DFT results

When the reaction SiN(CH3)2* → N(CH3)2* + Si* on Si/Ti-terminated C54-TiSi2(131) (axes a < b < c) is calculated with harmonic transition-state theory on rev-vdW-DF2 (remark: this method missed its lab check on barriers), the base-10 logarithm of the forward reaction rate constant in s⁻¹ at 200 °C is 10.2, the base-10 logarithm of the forward reaction rate constant in s⁻¹ at 300 °C is 10.8, the base-10 logarithm of the forward reaction rate constant in s⁻¹ at 400 °C is 11.2 and the base-10 logarithm of the per-site reverse rate constant in s⁻¹ at 300 °C and unit coverages is 9.7. When the reaction Ru(cyclo[C(CH2CH2)CHCHCHCH])(EtCp)* → Ru(EtCp)* + cyclo[C(CH2CH2)CHCHCHCH]* on Ru(10-11) is calculated with harmonic transition-state theory on optB88-vdW//rev-vdW-DF2 (remark: the same calculation in rev-vdW-DF2 missed its lab check on barriers), the base-10 logarithm of the forward reaction rate constant in s⁻¹ at 200 °C is 11.5, the base-10 logarithm of the forward reaction rate constant in s⁻¹ at 300 °C is 11.8, the base-10 logarithm of the forward reaction rate constant in s⁻¹ at 400 °C is 12.0 and the base-10 logarithm of the per-site reverse rate constant in s⁻¹ at 300 °C and unit coverages is 4.5. When the reaction Mo((CH3)3CN)2(N(CH3)2)2* → Mo(CH3C(CH2)(CH3)N)((CH3)3CN)(N(CH3)2)2* + H* on Mo(321) precovered with 5.4 Al per nm² (surface cell area 1.67 nm²) is calculated with harmonic transition-state theory on optB88-vdW//rev-vdW-DF2 (remark: the same calculation in rev-vdW-DF2 missed its lab check on clean surfaces' barriers; may be too fast, as any rise to the separated fragments isn't counted), the base-10 logarithm of the forward reaction rate constant in s⁻¹ at 200 °C is 8.1, the base-10 logarithm of the forward reaction rate constant in s⁻¹ at 300 °C is 9.2, the base-10 logarithm of the forward reaction rate constant in s⁻¹ at 400 °C is 10.0 and the log10 γ at 300 °C, γ = reaction probability per gas-surface collision is 0.0. We ran harmonic transition-state theory on optB88-vdW//rev-vdW-DF2 on the CCN_ad → CN_ad + Cad step on the Si-terminated PtSi(011) slab (bulk cell with b < a < c) (remark: the same calculation in rev-vdW-DF2 missed its lab check on barriers; the surface itself rearranges) and found that its base-10 logarithm of the forward reaction rate constant in s⁻¹ at 200 °C is -9.7, its base-10 logarithm of the forward reaction rate constant in s⁻¹ at 300 °C is -5.8, its base-10 logarithm of the forward reaction rate constant in s⁻¹ at 400 °C is -3.0 and its base-10 logarithm of the per-site reverse rate constant in s⁻¹ at 300 °C and unit coverages is 1.6.